Na$_2$CrO$_3$ (Fddd) | r²SCAN+U | calculated smallest valence-to-conduction band separation at the same k-point 0.97 eV